Simulation summary

Task: estimate the r2SCAN+rVV10 result for one Ag atom on free-standing monolayer 1H-WSe2 with two neighbouring Se vacancies in the upper face (where it lands from above) (remark: this method missed its lab check).
Answer: z coordinate relative to the sheet's mid-plane 2.05 Å

Task: estimate the r2SCAN+rVV10 result for single Mo atom on suspended single-layer GaSe with one V_Se in the top face (at the global energy minimum).
Answer: z coordinate relative to the sheet's mid-plane 0.13 Å, q_Bader(Mo) 0.19 e, μ_Mo (Hirshfeld) 1.30 Bohr magnetons, total magnetisation 2 Bohr magnetons, shortest Mo-Ga distance 2.47 Å and shortest Mo-Se distance 2.74 Å

Q: What does r2SCAN+rVV10 give for a single Ar atom on a freestanding 1H-MoS2 monolayer with one S vacancy in the top surface (in its physisorption well on the upper side)?
A: The height above the sheet's mid-plane is 4.04 Å, the in-plane distance from the defect centre is 0.03 Å, the q_Bader(Ar) is -0.01 e, the minimum Ar(guest)–S(sheet) distance is 3.90 Å, the minimum Ar(guest)–Mo(sheet) distance is 4.40 Å and the displacement of the most displaced sheet atom is 0.00 Å.

Q: What does r2SCAN+rVV10 give for single Sb atom on freestanding 1H-MoSe2 monolayer with one Se vacancy in the top Se layer (adsorption from the upper side, relaxed) (remark: this method missed its lab check)?
A: The z coordinate relative to the sheet's mid-plane is 2.01 Å.

Task: estimate the r2SCAN+rVV10 result for single Ga atom on freestanding 1H-MoS2 monolayer with one S vacancy in the top S layer (activated state for permeation through the membrane).
Answer: z coordinate relative to the sheet's mid-plane -0.51 Å, q_Bader(Ga) 0.42 e, μ_Ga (Hirshfeld) 0.03 Bohr magnetons, total magnetisation 1 Bohr magnetons, shortest Ga-S distance 2.16 Å and shortest Ga-Mo distance 2.34 Å

Task: estimate the r2SCAN+rVV10 result for one Pd atom on free-standing monolayer 1T-PtSe2 with one Pt vacancy (where it lands from below) (remark: this method missed its lab check).
Answer: z coordinate relative to the sheet's mid-plane -1.47 Å

Q: What does r2SCAN+rVV10 give for single Co atom on suspended single-layer InSe with one V_Se in the top face (adsorption from the upper side, relaxed) (remark: this method missed its lab check)?
A: The z coordinate relative to the sheet's mid-plane is 2.63 Å.

Q: What does r2SCAN+rVV10 give for single Fe atom on freestanding 1H-MoTe2 monolayer with one Te vacancy in the top Te layer (activated state for permeation through the membrane)?
A: The z coordinate relative to the sheet's mid-plane is -2.34 Å, the q_Bader(Fe) is 0.41 e, the μ_Fe (Hirshfeld) is 2.66 Bohr magnetons, the total magnetisation is 2 Bohr magnetons, the shortest Fe-Te distance is 2.35 Å and the shortest Fe-Mo distance is 2.96 Å.

Task: estimate the r2SCAN+rVV10 result for one Au atom on free-standing monolayer 1T-SnS2 with one S vacancy in the upper face (where it lands from above) (remark: this method missed its lab check).
Answer: z coordinate relative to the sheet's mid-plane 1.61 Å

Q: What does r2SCAN+rVV10 give for one Na atom on free-standing monolayer 1H-MoS2 with one S vacancy in the upper face, at 4% biaxial tension (where it lands from below) (remark: this method missed its lab check)?
A: The z coordinate relative to the sheet's mid-plane is -3.47 Å.

Q: What does r2SCAN+rVV10 give for one tungsten atom on free-standing monolayer 1H-MoTe2 with oxygen in place of one tellurium of the upper face (adsorbed state for incidence from below) (remark: this method missed its lab check)?
A: The z coordinate relative to the sheet's mid-plane is -3.41 Å.

Q: What does r2SCAN+rVV10 give for one lithium atom on an unsupported 1T-phase ZrS2 monolayer with one sulfur vacancy on the upper side (activated state for permeation through the membrane)?
A: The z coordinate relative to the sheet's mid-plane is -0.05 Å, the q_Bader(Li) is 0.85 e, the μ_Li (Hirshfeld) is 0.00 Bohr magnetons, the total magnetisation is 1 Bohr magnetons, the shortest Li-S distance is 2.31 Å and the shortest Li-Zr distance is 2.65 Å.

Task: estimate the r2SCAN+rVV10 result for one Al atom on free-standing monolayer 1H-MoS2 with one S vacancy in the upper face, at 2% biaxial tension (at the transition state for passing through).
Answer: z coordinate relative to the sheet's mid-plane -0.79 Å, q_Bader(Al) 2.26 e, μ_Al (Hirshfeld) 0.04 Bohr magnetons, total magnetisation 1 Bohr magnetons, shortest Al-S distance 2.10 Å and shortest Al-Mo distance 2.46 Å

Q: What does r2SCAN+rVV10 give for single Fe atom on Se-deficient freestanding monolayer 1H-WSe2, two neighbouring Se atoms removed from the top surface (activated state for permeation through the membrane)?
A: The z coordinate relative to the sheet's mid-plane is -1.62 Å, the q_Bader(Fe) is 0.47 e, the μ_Fe (Hirshfeld) is 2.23 Bohr magnetons, the total magnetisation is 2 Bohr magnetons, the shortest Fe-W distance is 2.12 Å and the shortest Fe-Se distance is 2.22 Å.

Q: What does r2SCAN+rVV10 give for single Hf atom on S-deficient freestanding monolayer 1H-MoS2, two neighbouring S atoms removed from the top surface (activated state for permeation through the membrane)?
A: The z coordinate relative to the sheet's mid-plane is 0.40 Å, the q_Bader(Hf) is 1.39 e, the μ_Hf (Hirshfeld) is 0.00 Bohr magnetons, the total magnetisation is 0 Bohr magnetons, the shortest Hf-S distance is 2.45 Å and the shortest Hf-Mo distance is 2.51 Å.

Task: estimate the r2SCAN+rVV10 result for one K atom on free-standing monolayer 1H-WS2 with one S vacancy in the upper face (where it lands from above) (remark: this method missed its lab check).
Answer: z coordinate relative to the sheet's mid-plane 3.27 Å

Q: What does r2SCAN+rVV10 give for an Ir adatom on monolayer 1H-MoS2 (free-standing, one S vacancy in the upper face) under 6% biaxial tension (activated state for permeation through the membrane)?
A: The z coordinate relative to the sheet's mid-plane is -0.65 Å, the q_Bader(Ir) is -0.13 e, the μ_Ir (Hirshfeld) is 0.05 Bohr magnetons, the total magnetisation is 1 Bohr magnetons, the shortest Ir-S distance is 2.22 Å and the shortest Ir-Mo distance is 2.45 Å.

Q: What does r2SCAN+rVV10 give for one cobalt atom on an unsupported 1T-phase ZrS2 monolayer with one sulfur vacancy on the upper side (adsorbed state for incidence from below) (remark: this method missed its lab check)?
A: The z coordinate relative to the sheet's mid-plane is -1.36 Å.

Task: estimate the r2SCAN+rVV10 result for single Ta atom on freestanding 1H-WSe2 monolayer with one Se vacancy in the top Se layer (activated state for permeation through the membrane).
Answer: z coordinate relative to the sheet's mid-plane -3.59 Å, q_Bader(Ta) 0.71 e, μ_Ta (Hirshfeld) 3.28 Bohr magnetons, total magnetisation 3 Bohr magnetons, shortest Ta-Se distance 2.59 Å and E_def of the sheet 0.17 eV

Task: estimate the r2SCAN+rVV10 result for isolated Co atom on free-standing monolayer h-BN with a 55-77 Stone-Wales defect (adsorbed state for incidence from below) (remark: this method missed its lab check; the atom heals the defect).
Answer: z coordinate relative to the sheet's mid-plane -1.81 Å

Q: What does rev-vdW-DF2 give for one W atom on free-standing monolayer 1H-TaS2 with one S vacancy in the upper face (where it lands from below) (remark: the same calculation in r2SCAN+rVV10 missed its lab check)?
A: The z coordinate relative to the sheet's mid-plane is -1.99 Å.

Task: estimate the r2SCAN+rVV10 result for one tungsten atom on an unsupported 1T-phase TiS2 monolayer with one sulfur vacancy on the upper side (adsorption from the upper side, relaxed) (remark: this method missed its lab check).
Answer: z coordinate relative to the sheet's mid-plane 1.72 Å

Task: estimate the r2SCAN+rVV10 result for one gallium atom on an unsupported 1T-phase PtSe2 monolayer with one selenium vacancy on the upper side (adsorption from the upper side, relaxed) (remark: this method missed its lab check).
Answer: z coordinate relative to the sheet's mid-plane 0.93 Å

Task: estimate the r2SCAN+rVV10 result for one Cu atom on free-standing monolayer 1T-ZrS2 with one S vacancy in the upper face (at the transition state for passing through).
Answer: z coordinate relative to the sheet's mid-plane 0.17 Å, q_Bader(Cu) -0.22 e, shortest Cu-Zr distance 2.52 Å, shortest Cu-S distance 2.56 Å and E_def of the sheet 0.16 eV

Task: estimate the r2SCAN+rVV10 result for one palladium atom on free-standing monolayer 1H-MoTe2 with oxygen in place of one tellurium of the upper face (adsorbed state for incidence from below) (remark: this method missed its lab check).
Answer: z coordinate relative to the sheet's mid-plane -3.04 Å

Q: What does rev-vdW-DF2 give for single Li atom on freestanding 1H-TaS2 monolayer with one S vacancy in the top S layer (adsorption from the upper side, relaxed) (remark: the same calculation in r2SCAN+rVV10 missed its lab check)?
A: The z coordinate relative to the sheet's mid-plane is 3.04 Å.

Q: What does r2SCAN+rVV10 give for single Mo atom on S-deficient freestanding monolayer 1H-WS2, two neighbouring S atoms removed from the top surface (adsorbed state for incidence from below) (remark: this method missed its lab check)?
A: The z coordinate relative to the sheet's mid-plane is -3.02 Å.

Task: estimate the r2SCAN+rVV10 result for single Mo atom on bicrystalline freestanding monolayer h-BN, 21.8° tilt boundary, 5-7 ring structure with N-N bonds (at the global energy minimum).
Answer: z coordinate relative to the sheet's mid-plane 2.09 Å, q_Bader(Mo) 1.04 e, μ_Mo (Hirshfeld) 3.61 Bohr magnetons, total magnetisation 4 Bohr magnetons and shortest Mo-N distance 1.97 Å

Q: What does r2SCAN+rVV10 give for an Pt adatom on monolayer 1H-MoS2 (free-standing, one S vacancy in the upper face) under 2% biaxial tension (adsorption from the upper side, relaxed) (remark: this method missed its lab check)?
A: The z coordinate relative to the sheet's mid-plane is 1.74 Å.

Task: estimate the r2SCAN+rVV10 result for one O atom on free-standing monolayer h-BN with a single N vacancy (the relaxed defect's two sides differ, and one is called the upper, at the transition state for passing through).
Answer: height above the sheet's mid-plane 0.01 Å, q_Bader(O) -1.73 e, magnetic moment in the PAW sphere of O 0.01 μB, minimum O(guest)–B(sheet) distance 1.46 Å, displacement of the most displaced sheet atom 0.43 Å and distortion energy of the sheet 0.42 eV

Task: estimate the r2SCAN+rVV10 result for one titanium atom on free-standing monolayer 1H-MoTe2 with oxygen in place of one tellurium of the upper face (adsorbed state for incidence from below) (remark: this method missed its lab check).
Answer: z coordinate relative to the sheet's mid-plane -0.91 Å

Q: What does r2SCAN+rVV10 give for one strontium atom on an unsupported 1T-phase SnS2 monolayer with one sulfur vacancy on the upper side (at the global energy minimum)?
A: The z coordinate relative to the sheet's mid-plane is 0.66 Å, the q_Bader(Sr) is 1.51 e, the μ_Sr (Hirshfeld) is 0.00 Bohr magnetons, the total magnetisation is 0 Bohr magnetons, the shortest Sr-S distance is 2.83 Å and the shortest Sr-Sn distance is 3.32 Å.